DFT results

the first transition state for cleavage of the In–P bond in the InP cluster model In(OH)2(H2O)-PH2 by OH⁻ in aqueous solution (1 further explicit water, etchant at 1 mol/L, hydrolysis; at this point: In-P breaks) was studied in ωB97M-V/SMD//B3LYP-D4, where its WBI of the In–P bond to the leaving group equals 0.19, its IAO atomic charge at the In centre equals 1.50 e and its partial charge on the leaving phosphorus from intrinsic atomic orbital analysis equals -0.64 e.